compound  symmetry  system  method  remark  defect level (+1/0) above E$_{v}$ with -2% biaxial strain in the (001) plane, in the energetically preferred orientation [eV]  defect level (+1/0) above E$_{v}$ with +2% biaxial strain in the (001) plane, in the energetically preferred orientation [eV]  defect level E(+1/0) − E$_{v}$ in the most stable orientation, uniaxially stressed along [110] to -1% strain [eV]
diamond cubic elemental silicon  No. 227  Pt at an interstitial site, in its lowest form at each charge  HSE06  a charge isn't stable at this strain  -0.004  -0.066  -0.016